PBEsol ΔSCF on r²SCAN geometries predicts that Ga on the Zn site paired with Zn on the Ga site (Ga(Zn)–Zn(Ga)) in indium gallium zinc oxide (space group No. 10) (Ga and Zn ordered in rows, charge 0, atom: O with 3 Ga at 1.92 to 1.94 Å and 1 Zn at 2.45 Å, 1.9 Å from the defect) (remark: such values missed their lab check) has a core-level O 1s binding-energy shift (relative to the same site in the perfect crystal) of 0.35 eV and a core-level O 1s binding-energy shift (relative to the mean over O's sites in the perfect crystal) of 0.62 eV.